Crystal; Symmetry; Functional; Remark; Energy of mixing from MgHgZn2S4 and MgHgCd2S4 in the R3m structure [meV/atom]
Cd3ZnHg2Mg2S8; Pm, no. 6; PBE0; doubtful: it includes the strain energy of another functional's geometry; 1.878
CdZnHgMgS4; Pm, no. 6; r2SCAN-L; doubtful: it includes the strain energy of another functional's geometry; -1.188